DFT results

HSE06-D3(BJ)//r2SCAN+rVV10 run on H-terminated diamond(111), neutral As atom on C's site, in-plane supercell area 0.88 nm² (remark: r2SCAN+rVV10 missed its lab check; a carrier lies partly on the slab's underside; its electronic state is in doubt) finished: E_seg(8→2) (negative = favourable) = -1.59 eV, E_seg(8→3) (negative = favourable) = -0.59 eV, layer-8-to-layer-4 segregation energy, negative if favored = -0.15 eV, segregation energy from layer 8 to the surface layer, with the site's H released as ½ H2 gas (negative if favorable) = -5.75 eV
rev-vdW-DF2//r2SCAN+rVV10 run on H-covered Si(111), neutral S atom on Si's site, 1.15 nm² cell (remark: r2SCAN+rVV10 missed its lab check) finished: E_seg(8→2) (negative = favourable) = 0.11 eV, E_seg(8→3) (negative = favourable) = 0.05 eV, segregation energy from layer 8 to the surface layer, with the site's H released as ½ H2 gas (negative if favorable) = -1.26 eV